DFT results

Within HSE06@PBE, AlB4P5 in Cm is found to have a theoretical band gap of 1.23 eV.

Within SevenNet-l3i5 (machine-learned potential), AlGaCu in Fmmm (biaxially strained by +3% in the (001) plane) (remark: doubtful: it relaxed to a cell whose proportions differ from the given one's by over 8%) is found to have a volume per atom of 15.7 A^3/atom.